Computed values

When a (11-20)-oriented surface of AuBa$_{2}$Mg (R3m) (14.2 Å film) is calculated with DFT (r2SCAN), the density of states within about 0.2 eV of the Fermi energy is 0.893 states/eV per atom.

We ran DFT (LDA) on a (100)-oriented surface of AsGa$_{3}$NSb (Imm2) (5.6 Å film) and found that its density of states within about 0.2 eV of the Fermi energy is 0.232 states/eV per atom.